According to WC, a nanosheet of MoS2 (on the lattice of MoSe2) has a calculated minimum vertical band gap of 1.278 eV.

At the PBE0 level, tetragonal Sr2ZrTiO6 (P4mm, No. 99) (at 6 GPa) shows a calculated minimum vertical band gap of 4.954 eV.

At the GW (G₀W₀@LDA) level, cubic ZnS (+2% biaxial strain in the (001) plane, other dimensions held) shows a calculated minimum vertical band gap of 3.143 eV. When unstrained ZnS (sphalerite, F-43m) is measured, the band gap is 3.6 eV (at Γ).

At the PBE0 level, CdI2-type HfS2 (+1.5% biaxial strain in the (0001) plane) shows a calculated minimum vertical band gap of 3.360 eV.

According to GW (G₀W₀@LDA), rhombohedral BaTiO3 (+4.5% biaxial strain in the (0001) plane, other dimensions held) has a calculated minimum vertical band gap of 4.951 eV. As measured, unstrained BaTiO3 (tetragonal, P4mm) has a smallest direct gap of 3.05 eV (single crystal, 298 K, from k^2 extrapolation, optical absorption edge).

According to HSE06@PBE, Mg4GeSiO8 (P3m1) (-0.8% uniaxial strain along [0001]) has a calculated minimum vertical band gap of 5.968 eV.

At the HSE06@PBE level, cubic ZnSO4 (F-43m, No. 216) shows a calculated minimum vertical band gap of 6.468 eV.

According to RPBE, monoclinic Ta3NbO10 (Pm, No. 6) has a calculated minimum vertical band gap of 2.766 eV.